Calculated properties

With PBEsol ΔSCF on r2SCAN+rVV10 geometries, we obtain for a C atom (in CH3; bonded to 3 H, and to Si of the surface) of reacted AlMe2(OiPr) (split into C4H10AlO (on Co and Si) and CH3 (on Si)) on clean CoSi2(111) surface with Si–Co–Si trilayer termination (coverage 0.91 per nm²) (remark: its lab check passed, but had no case like this; other products may be lower) a core-level C 1s binding energy (from the Fermi level, calibrated to one measured line) of 283.51 eV.
With r2SCAN ΔSCF on r2SCAN+rVV10 geometries, we obtain for a C atom (bonded to 3 H and N; C-N 1.45 Å; one of 7 alike) of intact adsorbed Zr(NMe2)4 on a-Si3N4 with 4.3 NH2/nm² and 4.3 NH/nm² (coverage 0.86 per nm²) (remark: its lab check passed, but had no case like this; one small patch, and a learned potential made the glass; the surface is metastable, as it has a lower form; partly dissociated, with a bond stretched by over 18%; a bond of the surface opens) a core-level C 1s binding energy (from the vacuum level of the adsorbate-free surface, calibrated to one measured line) of 290.13 eV.
Calculations on a C atom (in C4H11HfO3; bonded to 3 H and C; one of 2 alike) of the adsorbed product of the step O-Hf(OEt)3* + H2O → O-Hf(OH)(OEt)2* + EtOH (earlier: Hf(OEt)4 monomer binds at O-H and loses OEt as EtOH) on OH-terminated α-cristobalite SiO2(101) bearing 4.9 single Si–OH groups per square nanometer (coverage 0.61 per nm²) with PBEsol ΔSCF on r2SCAN+rVV10 geometries (remark: its lab check passed, but had no case like this; the product may have lower forms) yield a core-level C 1s binding energy (from the vacuum level of the adsorbate-free surface, calibrated to one measured line) of 290.24 eV.
Calculations on a C atom (in C3H7Si; bonded to 2 H, C and Si) of reacted Si(nPr)Cl3 (split into C3H7Si (on Mo) and 3 × Cl (on Mo)) on Mo(110) (clean surface) (coverage 0.89 per nm²) with RPBE ΔSCF on r2SCAN+rVV10 geometries (remark: its lab check passed, but had no case like this; other products may be lower) yield a core-level C 1s binding energy (from the Fermi level, calibrated to one measured line) of 283.90 eV.
With HSE06 ΔSCF on r2SCAN+rVV10 geometries, we obtain for a C atom (in CH3; bonded to 3 H, and to Si of the surface) of reacted AlMe2(OiPr) (split into C4H10AlO (on Si) and CH3 (on Si)) on bare Si(100), with buckled dimers (p(2×2)) (coverage 0.85 per nm²) (remark: its lab check passed, but had no case like this; other products may be lower) a core-level C 1s binding energy (from the vacuum level of the adsorbate-free surface, calibrated to one measured line) of 289.03 eV.
Calculations on a C atom (in C3H7Cl2Si; bonded to 2 H and 2 C) of the adsorbed product of the step O-H* + Si(nPr)Cl3 → O-Si(nPr)Cl2* + HCl on hydroxylated α-Al2O3(0001) (15.3 bridging OH/nm²) (coverage 0.73 per nm²) with PBEsol ΔSCF on r2SCAN+rVV10 geometries (remark: its lab check passed, but had no case like this; the product may have lower forms) yield a core-level C 1s binding energy (from the vacuum level of the adsorbate-free surface, calibrated to one measured line) of 288.94 eV.
With PBEsol ΔSCF on r2SCAN+rVV10 geometries, we obtain for a C atom (bonded to H and 2 O, and to Ni of the surface) of intact adsorbed HCOOH on bare NiAl(110) (coverage 1.08 per nm²) (remark: its lab check passed, but had no case like this) a core-level C 1s binding energy (from the Fermi level, calibrated to one measured line) of 286.24 eV.
Calculations on a C atom (bonded to H and 2 O, and to O of the surface) of intact adsorbed HCOOH on clean MgO(100) (coverage 0.71 per nm²) with HSE06 ΔSCF on r2SCAN+rVV10 geometries (remark: at best metastable, as a reacted form is lower) yield a core-level C 1s binding energy (from the vacuum level of the adsorbate-free surface, calibrated to one measured line) of 293.34 eV.
Calculations on a C atom (bonded to H, 2 C and Ru, and to Hf of the surface) of intact adsorbed RuCp2 on hydroxylated (-111) face of monoclinic-phase HfO2 bearing 2.3 terminal and 2.3 bridging OH groups per square nanometer (coverage 0.76 per nm²) with PBEsol ΔSCF on r2SCAN+rVV10 geometries (remark: its lab check passed, but had no case like this) yield a core-level C 1s binding energy (from the vacuum level of the adsorbate-free surface, calibrated to one measured line) of 289.77 eV.
With RPBE ΔSCF on r2SCAN+rVV10 geometries, we obtain for a C atom (bonded to 3 H and N; one of 6 alike) of intact adsorbed HfCp(NMe2)3 on bare C54-TiSi2(001) (coverage 0.64 per nm²) (remark: its lab check passed, but had no case like this; the thin slab distorts; the surface is metastable, as it has a lower form; partly dissociated, with a bond stretched by over 18%; the hole is probably overscreened in this small cell; a charge-transfer final state, so the main line may lie higher) a core-level C 1s binding energy (from the Fermi level, calibrated to one measured line) of 285.99 eV.
Calculations on a C atom (bonded to 2 H and 2 C; one of 2 alike) of gaseous tetrahydrofuran (THF) (isolated molecule) with PBEsol ΔSCF on r2SCAN+rVV10 geometries yield a core-level C 1s binding energy (from the vacuum level, calibrated to one measured line) of 290.89 eV and a core-level C 1s binding-energy shift (relative to C bonded to 4 H in gaseous CH4) of 0.05 eV.
Calculations on a C atom (in CH3O2S; bonded to 3 H and S) of reacted MeSO3H (split into CH3O2S (on Ru) and OH (on Ru)) on Ru(0001) (clean surface) (coverage 0.99 per nm²) with r2SCAN ΔSCF on r2SCAN+rVV10 geometries (remark: its lab check passed, but had no case like this; other products may be lower) yield a core-level C 1s binding energy (from the Fermi level, calibrated to one measured line) of 285.18 eV.
With HSE06 ΔSCF on r2SCAN+rVV10 geometries, we obtain for a C atom (in C2F3O2; bonded to 2 O and C) of reacted CF3COOH (split into C2F3O2 (on Zr) and H (on O)) on hydroxylated m-ZrO2(-111) at a bridging OH coverage of 4.5 nm⁻² (coverage 0.75 per nm²) (remark: its lab check passed, but had no case like this; other products may be lower; less sure, as electrons probably drifted into a level that the hole pulls down) a core-level C 1s binding energy (from the vacuum level of the adsorbate-free surface, calibrated to one measured line) of 294.32 eV.
Calculations on a C atom (bonded to O and Ir of the surface) of reacted CF (split into CO (with O from the slab, on Ir) and F (on Ir)) on O-covered Ir(111) (0.25 ML, fcc sites, 2×2) (coverage 0.98 per nm²) with r2SCAN ΔSCF on r2SCAN+rVV10 geometries (remark: its lab check passed, but had no case like this; other products may be lower) yield a core-level C 1s binding energy (from the Fermi level, calibrated to one measured line) of 286.01 eV.
With r2SCAN ΔSCF on r2SCAN+rVV10 geometries, we obtain for a C atom (bonded to 3 H and Si; one of 4 alike) of gaseous tetramethylsilane (SiMe4) (isolated molecule) a core-level C 1s binding energy (from the vacuum level, calibrated to one measured line) of 289.74 eV, a core-level C 1s binding-energy shift (relative to C bonded to 4 H in gaseous CH4) of -1.10 eV, an initial-state part of the C 1s shift (relative to C bonded to 4 H in gaseous CH4) of -0.25 eV and a final-state (screening) part of the C 1s shift (relative to C bonded to 4 H in gaseous CH4) of -0.85 eV.
Calculations on a C atom (bonded to O and Co; one of 2 alike) of intact adsorbed dicobalt hexacarbonyl tert-butylacetylene on bare Rh(111) (coverage 1.01 per nm²) with PBEsol ΔSCF on r2SCAN+rVV10 geometries (remark: its lab check passed, but had no case like this; at best metastable, as a reacted form is lower) yield a core-level C 1s binding energy (from the Fermi level, calibrated to one measured line) of 286.29 eV.
Calculations on a C atom (bonded to 3 H and O) of intact adsorbed MeOH on clean GaAs(110) (coverage 0.74 per nm²) with HSE06 ΔSCF on r2SCAN+rVV10 geometries (remark: its lab check passed, but had no case like this; less sure, as electrons probably drifted into a level that the hole pulls down) yield a core-level C 1s binding energy (from the vacuum level of the adsorbate-free surface, calibrated to one measured line) of 292.01 eV.
Calculations on a C atom (bonded to H and 2 C) of intact adsorbed acetylacetone (enol) on Al(111) (clean surface) (coverage 0.91 per nm²) with r2SCAN ΔSCF on r2SCAN+rVV10 geometries (remark: its lab check passed, but had no case like this) yield a core-level C 1s binding energy (from the Fermi level, calibrated to one measured line) of 284.11 eV.
Calculations on a C atom (in C2H5S; bonded to 2 H, C and S) of reacted EtSH (split into C2H5S (on Ru) and H (on Ru)) on clean RuAl(110) (coverage 1.00 per nm²) with r2SCAN ΔSCF on r2SCAN+rVV10 geometries (remark: its lab check passed, but had no case like this; other products may be lower) yield a core-level C 1s binding energy (from the Fermi level, calibrated to one measured line) of 284.50 eV.
With RPBE ΔSCF on r2SCAN+rVV10 geometries, we obtain for a C atom (bonded to 3 H and N; one of 2 alike) of intact adsorbed Me2NNH2 on Cu(111) (clean surface) (coverage 1.14 per nm²) (remark: its lab check passed, but had no case like this; the hole is probably overscreened in this small cell) a core-level C 1s binding energy (from the Fermi level, calibrated to one measured line) of 286.34 eV.
With RPBE ΔSCF on r2SCAN+rVV10 geometries, we obtain for a C atom (in C4F2; bonded to F and C, and to N of the surface) of reacted hexafluorobutadiene (split into C4F2 (on N and Ta) and 4 × F (on Ta)) on distorted, bare (100) slab of cubic TaN (coverage 0.65 per nm²) (remark: its lab check passed, but had no case like this; the thin slab distorts; the surface is metastable, as it has a lower form; the slab is probably too thin, so it may be 0.4 eV off; other products may be lower) a core-level C 1s binding energy (from the Fermi level, calibrated to one measured line) of 286.56 eV.
With r2SCAN ΔSCF on r2SCAN+rVV10 geometries, we obtain for a C atom (bonded to H and 2 C; the lower in binding energy of 2 such; one of 2 alike) of gaseous pyridine (isolated molecule) a core-level C 1s binding energy (from the vacuum level, calibrated to one measured line) of 290.70 eV, a core-level C 1s binding-energy shift (relative to C bonded to 4 H in gaseous CH4) of -0.14 eV, an initial-state part of the C 1s shift (relative to C bonded to 4 H in gaseous CH4) of 1.06 eV and a final-state (screening) part of the C 1s shift (relative to C bonded to 4 H in gaseous CH4) of -1.20 eV.
Calculations on a C atom (bonded to 3 H and N; one of 4 alike) of gaseous bis(1-dimethylamino-2-methyl-2-propoxo)tin (Sn(dmamp)2) (isolated molecule) with r2SCAN ΔSCF on r2SCAN+rVV10 geometries yield a core-level C 1s binding energy (from the vacuum level, calibrated to one measured line) of 290.94 eV, a core-level C 1s binding-energy shift (relative to C bonded to 4 H in gaseous CH4) of 0.10 eV, an initial-state part of the C 1s shift (relative to C bonded to 4 H in gaseous CH4) of 1.03 eV and a final-state (screening) part of the C 1s shift (relative to C bonded to 4 H in gaseous CH4) of -0.93 eV.
With RPBE ΔSCF on r2SCAN+rVV10 geometries, we obtain for a C atom (bonded to H and 2 C, and to W of the surface; one of 3 alike) of intact adsorbed aniline on bare W(110) (coverage 0.88 per nm²) (remark: its lab check passed, but had no case like this) a core-level C 1s binding energy (from the Fermi level, calibrated to one measured line) of 284.21 eV.
With PBEsol ΔSCF on r2SCAN+rVV10 geometries, we obtain for a C atom (bonded to 3 H and Si; one of 3 alike) of intact adsorbed SiMe3Cl on amorphous InGaZnO4 surface with OH at an areal density of 6.9 nm⁻² (coverage 0.86 per nm²) (remark: its lab check passed, but had no case like this; one small patch, and a learned potential made the glass; the surface is metastable, as it has a lower form; partly dissociated, with a bond stretched by over 18%; at best metastable, as a reacted form is lower) a core-level C 1s binding energy (from the vacuum level of the adsorbate-free surface, calibrated to one measured line) of 288.71 eV.
Calculations on a C atom (bonded to N and 3 C; C-N 1.47 Å, C-C 1.53 Å) of gaseous N,N'-di-tert-butylacetamidine (HtBu-amd) (isolated molecule) with HSE06 ΔSCF on r2SCAN+rVV10 geometries yield a core-level C 1s binding energy (from the vacuum level, calibrated to one measured line) of 291.50 eV and a core-level C 1s binding-energy shift (relative to C bonded to 4 H in gaseous CH4) of 0.66 eV.
Calculations on a C atom (in C6H6N; bonded to H and 2 C; C-C 1.39 to 1.40 Å) of the adsorbed product of the step OH* + aniline → NHPh* + H2O on hydroxylated cubic bixbyite Y2O3(111) (3.1 bridging OH/nm²) (coverage 0.52 per nm²) with PBEsol ΔSCF on r2SCAN+rVV10 geometries (remark: its lab check passed, but had no case like this; the product may have lower forms) yield a core-level C 1s binding energy (from the vacuum level of the adsorbate-free surface, calibrated to one measured line) of 288.42 eV.
Calculations on a C atom (bonded to 3 H and Si; C-Si 1.89 Å; one of 2 alike) of gaseous (bis(trimethylsilyl)amido)diethylindium (InEt2(hmds)) (isolated molecule) with HSE06 ΔSCF on r2SCAN+rVV10 geometries (remark: its lab check passed, but lacked some of these elements) yield a core-level C 1s binding energy (from the vacuum level, calibrated to one measured line) of 289.67 eV and a core-level C 1s binding-energy shift (relative to C bonded to 4 H in gaseous CH4) of -1.17 eV.